Simulation summary

Crystal; System; Method; Remark; ⁷¹Ga QCC (C_Q) [MHz]; Quadrupolar asymmetry parameter ηQ
amorphous Ga2O3; "Ga atom (bonded to 4 O; to 5 O without the defect; 2.13 Å from the defect) at an O vacancy holding one H (charge +1; as H on metal; the missing O was bonded to 3 Ga; nearest metals Ga at 1.8 Å, Ga at 2.1 Å, Ga at 2.4 Å, Ga at 3.2 Å and Ga at 3.5 Å)"; DFT-r2SCAN; "such values missed their lab check; a learned potential made the glass"; 18.2; 0.48
amorphous Ga-Zn mixed oxide with a molar Ga-to-Zn ratio of 1:5; "Ga atom (bonded to 4 O; 3.98 Å from the defect) at interstitial H (charge +1; as a hydroxyl; nearest metals Zn at 2.4 Å, Zn at 2.5 Å, Zn at 2.5 Å, Zn at 2.6 Å and Zn at 2.6 Å)"; DFT-r2SCAN; "such values missed their lab check; a learned potential made the glass"; -13.4; 0.77